Crystal & Symmetry & Theory & Remark & Result \\
\hline
K16PbSi7Se8S16 & Cm, no. 8 & hybrid DFT (HSE06) & - & calculated band gap including spin-orbit coupling 2.29 eV \\
Gd2Hf2O7 & Fd-3m, no. 227 & r²SCAN (on a learned potential's structures, which DFT didn't relax again where its forces were small, with any size correction from that potential's own relaxations) & here with no correction for the supercell's size & O vacancy migration barrier along the lowest-energy path 0.87 eV \\